DFT results

formula  case  method  remark  length of the new Cl-Hf bond in the product [Å]
amorphous HfF4  ligand transfer F* + SiHCl(CH3)2 → Cl* + SiHF(CH3)2, which hands Cl to a top Hf atom (originally bonded to 6 F), A = 1.39 nm² per surface cell  r²SCAN+rVV10  one site of one small amorphous model  2.32